Calculated properties

With GGA-PBEsol, we obtain for Ti2ZnMgO6 (No. 8) (remark: doubtful) a hole mass (harmonic mean over directions) of 1.354 m_e.

Calculations on SnGe2SeTe2 (P3m1) with r²SCAN yield a hole mass (harmonic mean over directions) of 0.191 m_e.

With GGA-PBE, we obtain for HfSiC2 (No. 160) (remark: doubtful) a hole mass (harmonic mean over directions) of 1.162 m_e.

With rev-vdW-DF2, we obtain for BiGe2SbTe5 (No. 156) a hole mass (harmonic mean over directions) of 0.057 m_e.

With GGA-PBEsol, we obtain for monoclinic TaRbO3 (+3.6% uniaxial strain along [010]) (remark: doubtful) a hole mass (harmonic mean over directions) of 5.234 m_e.

With GLLB-SC, we obtain for Sn3N4 (No. 220) a hole mass (harmonic mean over directions) of 0.952 m_e.

Calculations on BiYO4 (No. 141) with GGA-PBE (remark: doubtful) yield a hole mass (harmonic mean over directions) of 2.040 m_e.

With GFN1-xTB (tight binding), we obtain for TiSi3C4 (No. 115) a hole mass (harmonic mean over directions) of 1.224 m_e, a shear modulus (Hill average) of 85.69 GPa, a Young's modulus (Hill average) of 222.7 GPa, an elastic constant C11 of 362.7 GPa and an elastic constant C12 of 75.33 GPa.

With PBE+D4, we obtain for Cu2AuI3 (No. 156) (+2.4% uniaxial strain along [11-20], other dimensions held) a hole mass (harmonic mean over directions) of 0.312 m_e, an energy relative to the unstrained cell of 2.909 meV/atom and a uniaxial stress, positive in tension of 1.237 GPa.

With LDA+U, we obtain for TiZrSr2O6 (No. 38) (at 4 GPa) (remark: doubtful) a hole mass (harmonic mean over directions) of 1.332 m_e.

With r²SCAN, we obtain for Al2O3 (No. 148) (+2% uniaxial strain along [0001]) a hole mass (harmonic mean over directions) of 2.095 m_e.

With LDA (VWN), we obtain for SnGeBi2Te5 (No. 160) (remark: doubtful: the gap is so narrow that the bands may be inverted) a hole mass (harmonic mean over directions) of 0.285 m_e.

Calculations on ordered CsCl0.5Br0.5 (No. 225) with RPBE (remark: doubtful) yield a hole mass (harmonic mean over directions) of 1.289 m_e.

With PBE+D3, we obtain for SnGe3O8 (Immm) (-1.2% uniaxial strain along [010]) a hole mass (harmonic mean over directions) of 1.331 m_e.

Calculations on InY2ScO6 (No. 146) with GGA-PBEsol (remark: doubtful) yield a hole mass (harmonic mean over directions) of 2.357 m_e.

Calculations on ZrHf2Si3N8 (No. 1) (-1% biaxial strain in the (010) plane) with GGA-PBEsol yield a hole mass (harmonic mean over directions) of 1.458 m_e, an energy relative to the unstrained cell of 2.315 meV/atom and a mean in-plane stress, positive in tension of -3.106 GPa.

Calculations on AlGa2As3 (No. 156) with RPBE+D3(BJ) yield a hole mass (harmonic mean over directions) of 0.136 m_e.

With GGA-PBE, we obtain for PbZrBa2O6 (No. 123) (remark: doubtful) a hole mass (harmonic mean over directions) of 1.242 m_e.

With r²SCAN, we obtain for GaSc4YN6 (No. 8) (+1% biaxial strain in the (100) plane, other dimensions held) a hole mass (harmonic mean over directions) of 0.438 m_e, an energy relative to the unstrained cell of 3.150 meV/atom and a mean in-plane stress, positive in tension of 4.579 GPa.

Calculations on AsNbO4 (No. 33) (+1.6% uniaxial strain along [001]) with GGA-PBEsol (remark: doubtful) yield a hole mass (harmonic mean over directions) of 4.849 m_e.

Calculations on Sn2GeSiO8 (I-4) with GGA-PBEsol (remark: doubtful) yield a hole mass (harmonic mean over directions) of 6.570 m_e.

Calculations on LuCsS2 (No. 166) with GGA-PBE yield a hole mass (harmonic mean over directions) of 0.526 m_e.

Calculations on ordered Ge0.25Si0.75O2 (No. 81) (+1% uniaxial strain along [100]) with GLLB-SC (remark: doubtful) yield a hole mass (harmonic mean over directions) of 5.389 m_e.

With GGA-PBE, we obtain for ordered In0.5Al0.5N (No. 187) (on the lattice of ScAlN2) a hole mass (harmonic mean over directions) of 0.606 m_e.

With GGA-PBE, we obtain for TiSiO4 (No. 91) (remark: doubtful) a hole mass (harmonic mean over directions) of 1.468 m_e.

Calculations on a 2D sheet of ordered W0.5Mo0.5S2 (+1.5% uniaxial strain along a shortest lattice vector, other dimensions held) with GGA-PBEsol (remark: doubtful) yield a hole mass (harmonic mean over directions) of 0.481 m_e.

With LDA, we obtain for PbSnO2 (Pma2) (+1% biaxial strain in the (001) plane) a hole mass (harmonic mean over directions) of 1.183 m_e, an energy relative to the unstrained cell of 1.359 meV/atom and a mean in-plane stress, positive in tension of 1.190 GPa.

Calculations on AlY6N7 (No. 12) with LDA (remark: doubtful: the gap is so narrow that the bands may be inverted) yield a hole mass (harmonic mean over directions) of 0.383 m_e.

With GGA-PBE, we obtain for HfZrPb2O6 (No. 99) a hole mass (harmonic mean over directions) of 0.615 m_e and an energy relative to the Cm structure of 9.64 meV/atom.

With GGA-PBE, we obtain for Hf2SiN4 (No. 122) (on the lattice of Ge2SiN4) (remark: doubtful) a hole mass (harmonic mean over directions) of 2.047 m_e.

Calculations on a sheet of PbO (+2.4% uniaxial strain in its plane, at right angles to a shortest lattice vector) with GLLB-SC yield a hole mass (harmonic mean over directions) of 2.826 m_e.

With GGA-PBEsol, we obtain for InCsO2 (No. 194) (at 16 GPa) a hole mass (harmonic mean over directions) of 1.012 m_e.